DFT results

[RPBE on rescaled r2SCAN geometries] iridium (Fm3̄m), isolated 1.09 nm thick (110) slab, 8 atomic planes, ordered array of 9.5 O adatoms per nm² on the upper surface, at 300 K, current flow in the [001] direction (remark: not checked against measurements; for the clean film: a lower magnetic state may have been missed; for the clean film: functionals differ widely on its moments): G_bal/G_bal,clean along the same crystal direction = 0.753
[RPBE on rescaled r2SCAN geometries] molybdenum (Im3̄m), isolated 0.63 nm thick (100) slab, 4 atomic planes, ordered array of 10.1 F adatoms per nm² on the upper surface, at 300 K, current flow in the [001] direction (remark: not checked against measurements; for the clean film: functionals differ widely on its moments): G_bal/G_bal,clean along the same crystal direction = 0.634